Calculated properties

compound  space group  case  theory  remark  result
amorphous InGaZnO4  -  O atom (bonded to 1 In, 2 Ga and 1 Zn at 1.90 to 2.32 Å), defect-free, quenched sample 4  r2SCAN with semicore states  such values missed their lab check; a learned potential made the glass  ¹⁷O QCC (C_Q) 2.99 MHz
amorphous In-Ga-Zn oxide (In:Ga:Zn = 2:2:1)  -  O atom (bonded to 2 In and 1 Ga; 3.93 Å from the defect) at interstitial H (charge +1; as a hydroxyl; nearest metals Ga at 2.3 Å, Ga at 2.4 Å, Ga at 2.6 Å, Zn at 2.7 Å and In at 2.7 Å)  r²SCAN  not checked against measurements; a learned potential made the glass; without the cell's charged background, about 0.2 eV higher per unit of positive charge; with the core hole its sign may differ  initial-state contribution to the O 1s binding energy shift from the average over O atoms in the defect-free film -0.18 eV; defect-induced initial-state shift in the O 1s binding energy of the same atom 0.06 eV
hydroxylated α-Al2O3(0001), with 15.3 bridging OH per nm²  -  reaction O-H* + SiMe3(NMe2) → O-SiMe3* + HNMe2 (first ligand exchange), 1.37 nm² cell  HSE06-D3(BJ)//r2SCAN+rVV10  r2SCAN+rVV10 missed its lab check on barriers; a higher saddle may lie on the way; a lower path may exist; no saddle was found; the by-product is still bonded  activation barrier from the adsorbed state 2.06 eV
amorphous HfO$_2$ film surface with an areal OH density of 6.7/nm²  -  reaction O-H* + HfCp2Cl2 → O-Hf(C5H5)2Cl* + HCl (HfCp2Cl2 = dichlorobis(cyclopentadienyl)hafnium), 1.19 nm² slab cell, gas phase at 10 Pa  transition-state theory on ωB97M-V//r2SCAN+rVV10  r2SCAN+rVV10 missed its lab check on sticking probabilities; one patch of a glass that a learned potential made  log10(net TOF / s⁻¹) at 150 °C, without competing reactions 2.9; log10(net TOF / s⁻¹) at 250 °C, without competing reactions 4.0; log10(net TOF / s⁻¹) at 350 °C, without competing reactions 3.9; log10(net TOF / s⁻¹) at 450 °C, without competing reactions 3.6
Si-I  -  carbon-chromium pair (C$_{\mathrm{Si}}$–Cr$_{\mathrm{i}}$), charge 0, spin 2, about Cs symmetry, nucleus: Si with 3 Si at 2.31 to 2.36 Å and 1 Cr at 2.39 Å, 2.39 Å from the atom with the most spin  HSE06  -  spin-up minus spin-down electron count in the atom's Voronoi cell -0.112 electrons; local s-channel spin population (PAW-sphere projection) -0.020 electrons; atomic p spin population ρ$_p$ (PAW sphere) -0.060 electrons; integrated d spin density inside the atomic PAW sphere 0.008 electrons
low quartz (SiO$_2$)  -  nitrogen interstitial (N$_{\mathrm{i}}$), charge -2, spin 1/2, about C1 symmetry, nucleus: O with 2 Si at 1.59 to 1.62 Å, 3.1 Å from the atom with the most spin  r2SCAN on HSE06 geometries  this charge is never the stable one; in a test radical the isotropic part was over 25% off the all-electron value  isotropic part of the ¹⁷O hyperfine tensor -3.65 MHz; ¹⁷O dipolar hyperfine coupling T (A∥ = a$_{iso}$ + 2T) -0.81 MHz
ordered Hf$_{0.5}$Zr$_{0.5}$O$_2$  Pc, no. 7  gold at the hafnium position (Au$_{\mathrm{Hf}}$), polar orthorhombic phase, Hf and Zr in alternate (001) planes, charge -3, atom: O with 2 Zr at 2.05 to 2.17 Å and 1 Hf at 2.07 Å, 2.4 Å from the defect  HSE06 ΔSCF on r2SCAN geometries  such values missed their lab check  O 1s core-level shift relative to the same site in the perfect crystal -1.19 eV; O 1s core-level shift with respect to the site-averaged pristine bulk value -0.95 eV
third transition state in the aqueous cleavage of the Si-O bond of Si(OH)3-OSi(OH)3 (a cluster model of SiO2) by HF2⁻ with NH4⁺  -  3 further explicit waters, etchant at 1 mol/L, its parts already together, associative path; at this point: Si-O breaks  B3LYP-D4/C-PCM  -  Si(central)–O(leaving) bond length 2.231 angstrom; imaginary-mode frequency ν$_i$ (magnitude) 126 cm-1